compound  functional  remark  zero-point energy difference (products minus reactants) [kJ/mol]
the gas-phase oxidative addition Ru(C2H5)Cp(CO) + CH3OH → RuH(C2H5)(CH3O)Cp(CO)  ωB97X-D3(BJ)  a species has a lower, rearranged form; the path may end in a higher isomer of the product  1.8